Calculated properties

CH2N adsorbed on Al3Sc(111) exposing both Al and Sc atoms; rev-vdW-DF2; minimum bond length from adsorbed-species carbon to surface scandium 2.45 Å; minimum bond length from adsorbed-species nitrogen to surface aluminum 1.94 Å; minimum bond length from adsorbed-species nitrogen to surface scandium 2.29 Å; internal C-H bond length of the adsorbate 1.09 Å; internal C-N bond length of the adsorbate 1.35 Å